PtSnTe (Pca21, #29) by r²SCAN+rVV10 => bulk modulus 112 GPa
MgCoSi2 (Cmcm, #63) by r2SCAN meta-GGA => bulk modulus 120 GPa
Ho2MgGe2 (P4/mbm, #127) by r2SCAN meta-GGA => bulk modulus 81 GPa
In31TcTe16Se32 (Cm, #8) by r²SCAN+rVV10 => bulk modulus 18 GPa
Mg3Ni2Si2 (Immm, #71) by r2SCAN meta-GGA => bulk modulus 73 GPa
NbSn (P63/mmc) by r2SCAN meta-GGA => bulk modulus 112 GPa
PrRhAl (Pnma, #62) by r2SCAN meta-GGA => bulk modulus 98 GPa
Ni2V4O9 (P-1, #2) by r²SCAN+U => bulk modulus 203 GPa
TaRu2 (Pnma, #62) by r2SCAN meta-GGA => bulk modulus 280 GPa
Ni4Sn3Si (P21/m, #11) by r2SCAN meta-GGA => bulk modulus 120 GPa
RbLiTe (P4/nmm, #129) by r2SCAN meta-GGA => bulk modulus 19 GPa
Ir7MoN16 (P1, #1) by r2SCAN meta-GGA => bulk modulus 351 GPa
BaRuP (P4/nmm, #129) by r2SCAN meta-GGA => bulk modulus 39 GPa
La3ZrPd12 (P4/mmm) by r2SCAN meta-GGA => bulk modulus 130 GPa
Sr16Ni15RhO48 (Cm, #8) by r²SCAN+U => bulk modulus 95 GPa
CdFe2O(PO4)2 (Pnma, #62) by r²SCAN+U => bulk modulus 98 GPa
Al5As3S3 (Pmm2) by r²SCAN+rVV10 => bulk modulus 54 GPa
KCuZrSe3 (Cmcm) by r2SCAN meta-GGA => bulk modulus 37 GPa
OsSbTe (P21/c) by r2SCAN meta-GGA => bulk modulus 132 GPa
In2GeTe (P-4m2) by r²SCAN+rVV10 => bulk modulus 46 GPa
Sc(TeO3)F (P21/m, #11) by r2SCAN meta-GGA => bulk modulus 80 GPa
MgHf4N5 (I4/m, #87) by r²SCAN+rVV10 => bulk modulus 263 GPa
PbZr2TiO8 (P2, #3) by r2SCAN meta-GGA => bulk modulus 155 GPa
PrBi7Zr6O24 (P1) by r2SCAN meta-GGA => bulk modulus 76 GPa